Task: estimate the r²SCAN result for zinc-blende CdSe [F-43m].
Answer: lattice constant a 6.138 Å, density 5.497 g/cm³, mean distance to the nearest neighbour 2.658 Å and mean distance from Cd to its 4 nearest neighbours 2.658 Å
In the lab, it shows a = 6.081 Å (cubic) and a density of 5.67 g/cm³ (zincblende).

Task: estimate the r2SCAN+rVV10 result for Ni<sub>3</sub>Si (trinickel silicide) [#221].
Answer: density of states within about 0.2 eV of the Fermi level 0.542 states/eV per atom, mean Fermi velocity 1.592 10⁵ m/s, Drude plasma energy (mean over directions) 1.987 eV and resistivity times mean free path, ρλ (mean over directions) 22.56 10⁻¹⁶ Ω m²

Task: estimate the B1WC result for Ba<sub>2</sub>ZrHfO<sub>6</sub> [#123].
Answer: computed band gap 4.69 eV

Q: What does PBEsol give for K4Li4Se3S [I4mm]?
A: The static permittivity is 8.4.

Task: estimate the HSE06 result for Ba<sub>2</sub>CaTaSe<sub>6</sub> [#12].
Answer: energy of formation -1.52 eV/atom

Task: estimate the N12 result for MgAc2O4 [I4/mmm].
Answer: hole mass (harmonic mean over directions) 1.559 m_e, shear modulus (Hill average) 80.82 GPa, Young's modulus (Hill average) 203.8 GPa, elastic constant C11 255.9 GPa and elastic constant C12 66.35 GPa

Q: What does PBEsol give for CuAg<sub>3</sub>In<sub>2</sub> [#10] (remark: doubtful: it relaxed to a cell whose proportions differ from the given one's by over 8%)?
A: The density of states within about 0.2 eV of the Fermi level is 0.299 states/eV per atom, the shear modulus (Hill average) is 17.59 GPa, the Young's modulus (Hill average) is 49.79 GPa, the Drude plasma energy (mean over directions) is 8.088 eV, the resistivity times mean free path, ρλ (mean over directions) is 9.231 10⁻¹⁶ Ω m² and the Poisson's ratio (Hill average) is 0.416.

Task: estimate the r²SCAN result for Li<sub>2</sub>LuBiTe<sub>4</sub> [#10].
Answer: hole mass (harmonic mean over directions) 0.291 m_e